compound; space group; case; theory; remark; result
orthorhombic Ir₂Mo₅VZr₄; No. 38; [100], [001] shear strain component = +1.2%; PBEsol+DMFT; -; "largest lasting magnetic moment of any d shell in the paramagnetic regime 0.211 μ_B; largest unscreened (instantaneous) d-shell local moment 1.871 μ_B; quasiparticle mass enhancement factor m*/mb 1.083"
hexagonal BaCu₂Pt₃; No. 191; under uniaxial strain of +2.4% in the [0001] direction, other dimensions fixed; r²SCAN; -; "avg. NN distance rNN 2.728 Å; minimum distance from Ba to its nearest neighbors 3.185 Å; maximum distance from Ba to its first-shell neighbors 3.468 Å"
orthorhombic Ca₂Ge₃LaPdPt₂; No. 38; -; LDA; -; theoretical band-gap energy 0.00 eV
ReS₃SeW; -; atomically thin sheet; PET-OMat-S (machine-learned potential); -; formation energy per atom -0.55 eV atom⁻¹
monoclinic ordered TiTa₀.₅Nb₀.₅Co₂Al₂; No. 8; under biaxial strain of -1.5% in the (001) plane; PET-OMat-S (machine-learned potential); -; atomic volume 13.9 Å^3/atom
KTi2PbO6; C2/c; -; GGA-PBEsol; -; D(E) averaged from about 0.4 eV below to about 0.4 eV above EF 0.203 states/eV per atom
tetragonal ordered Hf₀.₂₅Zr₀.₇₅O₂; No. 121; (100)-plane biaxial strain: +1.5%, cell clamped out of plane; DD-RSH-CAM; -; "theoretical minimum direct band gap 6.764 eV; optical transition energy (median) 10.89 eV"
monoclinic FH₁₁Sc₄; No. 8; -; PET-MAD-S 1.6 (machine-learned potential); -; atomic volume 7.9 Å^3/atom
orthorhombic Co₃GeY₃; No. 63; -; GGA-PBEsol; -; atomic volume 17.9 Å^3/atom
orthorhombic Fe₃O₅Sr₂; No. 65; -; LDA; doubtful: it includes the strain energy of another functional's geometry; formation energy per atom -2.04 eV atom⁻¹
FeCoPt6; I4/mmm; -; GGA-PBEsol; -; magnetic moment 0.77 μB/atom
monoclinic ordered Ta₀.₂₅Nb₀.₇₅CoP; No. 6; 9 GPa; GGA-PBEsol; -; D(E) averaged from about 0.4 eV below to about 0.4 eV above EF 0.678 states/eV per atom
orthorhombic In₂Ir₂NiSiTi₃; No. 40; -; r²SCAN; -; "ρ 9.994 g/cc; avg. NN distance rNN 2.549 Å; cell parameter a 6.111 Å; cell length b 12.65 Å; c lattice constant 7.260 Å"
tetragonal Co₈MoV; No. 83; -; AM05; doubtful; "D(E) averaged from about 0.2 eV below to about 0.2 eV above EF 1.450 states/eV per atom; electron spin polarization in an energy window around EF -35.15 %; largest atomic spin magnetic moment 1.258 μ_B"
triclinic Cr₄MoO₁₅Sr₅; No. 1; -; r²SCAN; -; magnetic moment 0.00 μB/atom
cubic Ga₄HfSc; No. 216; -; GGA-PBEsol; -; "lowest Γ-point phonon frequency excluding acoustic modes (imaginary reported as negative) 61.81 cm-1; optical reflectance for 589 nm light 61.29 %; optical constant n at 589 nm 4.584; Im(ñ) at 589 nm 4.023; optical constant n at 193 nm 0.941; Im(ñ) at 193 nm 2.662"
tetragonal N₃Ti₂Zr; No. 139; -0.75% axial strain in the [110] direction; PBEsol+DMFT; -; "largest lasting magnetic moment of any d shell in the paramagnetic regime 0.091 μ_B; largest unscreened (instantaneous) d-shell local moment 1.441 μ_B; quasiparticle mass enhancement factor m*/mb 1.180"
orthorhombic AlCuW; No. 74; -; EAM (force field); without LO-TO splitting; highest-frequency Γ mode without LO–TO splitting 460 cm-1
tetragonal MgMn₂Rh₃; No. 123; -; vdW-DF2; doubtful: it includes the strain energy of another functional's geometry; formation energy per atom -0.36 eV atom⁻¹
LiAgSr2Te2F2; P-4m2; -; r²SCAN; -; average electron effective mass 0.27 m_e
tetragonal CoFe₂Mn; No. 123; +0.75% axial strain in the [001] direction; GGA-PBEsol; -; "D(E) averaged from about 0.2 eV below to about 0.2 eV above EF 1.138 states/eV per atom; mean Fermi speed 2.106 10⁵ m/s; electron spin polarization in an energy window around EF 5.42 %; largest atomic spin magnetic moment 2.273 μ_B; E_MCA (positive: easy axis, negative: easy plane) 0.017 meV/atom; MAE density (easy axis if positive) 0.259 MJ/m³"
tetragonal Co₅CuP; No. 123; -; r²SCAN; -; formation energy per atom 0.00 eV atom⁻¹
orthorhombic Ba₂BiHgSb; No. 36; under biaxial strain of +0.75% in the (001) plane; HSE; -; theoretical band-gap energy 0.26 eV
rhombohedral As₄Ga₄HgSe; No. 160; -; PET-MAD-S 1.6+D3(BJ) (machine-learned potential); without LO-TO splitting; highest-frequency Γ mode without LO–TO splitting 276 cm-1